DFT results

formula & system & method & remark & Fermi-referenced Ru 3d5/2 XPS binding energy calibrated to a single measured peak [eV] & ΔBE(Ru 3d5/2) vs. the substrate peak [eV] & initial-state part of BE(Ru 3d5/2) − BE(substrate Ru 3d5/2) [eV] & ΔBE_final(Ru 3d5/2) vs. substrate peak [eV] \\
\hline
O-precovered Ru(0001) (0.25 ML, hcp sites, 2×2) & Ru atom (in C5H5Ru; bonded to 5 C, and to O and Ru of the surface) of the adsorbed product of the step RuCp2 → Ru(C5H5)* + C5H5*, adsorbate coverage of 0.99 per nm² & r²SCAN ΔSCF on r²SCAN+rVV10 geometries & its lab check passed, but had no case like this; the product may have lower forms; less sure for a transition metal in a compound & 279.73 & -0.27 & -0.62 & 0.35 \\